[DFT-r2SCAN] Os8In2P in P4/mmm: formation enthalpy = 0.60 eV per atom
[DFT-r2SCAN] Ho2O3 in C2/m: formation enthalpy = -3.90 eV per atom [expt.: Ho2O3 (body-centred cubic, Ia-3): formation enthalpy -449.5 kcal/mol (298.15 K)]
[DFT-r2SCAN] NaSmAu4 in F-43m: formation enthalpy = -0.53 eV per atom
[r²SCAN+U] LiV2F6 in P-31c: formation enthalpy = -3.15 eV per atom
[r²SCAN+U] Ba4MnO5 in Pmmn: formation enthalpy = -2.67 eV per atom
[r²SCAN+U] NiFe3O6 in R3: formation enthalpy = -1.48 eV per atom
[DFT-r2SCAN] Cs3VTe4 in I-43m: formation enthalpy = -0.94 eV per atom
[DFT-r2SCAN] Fe4NiP in Cmmm: formation enthalpy = -0.10 eV per atom
[DFT-PBE] ErSeI in Pmmn: formation enthalpy = -1.69 eV per atom
[DFT-PBE] NaCuMnSe2 in P2_1/m: formation enthalpy = -0.59 eV per atom
[DFT-r2SCAN] Rb2Al2Sb2O7 in P-3m1: formation enthalpy = -2.33 eV per atom
[DFT-r2SCAN] Ca3Al2Ge2 in Immm: formation enthalpy = -0.61 eV per atom